Computed values

formula & symmetry & system & method & valence band maximum below the vacuum level [eV] \\
\hline
Hg$_2$SiS$_4$(101) surface & I$\bar{4}$2m & 15.1 Å film & rMS-RPBEl & 6.18 \\